Computed values

We ran DFT (r2SCAN) on Nb3Mo2Cu (P4/mmm) and found that its volume is 16.1 Å³ per atom.
When AgAlSiTe$_{2}$Se$_{2}$ (C2) (C2 ordering, 33% unlike pairs) is calculated with DFT (LDA) (remark: doubtful: it includes the strain energy of another functional's geometry), the energy relative to the C2 order with 100% unlike pairs is 36.70 meV/atom.
When Ru$_{2}$CoPt$_{4}$Ti (P4/mmm) is calculated with DFT (PBEsol) (remark: not the ground state; without LO-TO splitting), the highest zone-center phonon is 272 cm⁻¹.
We ran DFT (LDA) on VMnPd$_{6}$ (P4/mmm) and found that its density of states within about 0.2 eV of the Fermi level is 0.615 states/eV per atom, its spin polarisation near the Fermi level is 32.38 % and its largest spin moment on one atom is 3.720 μB.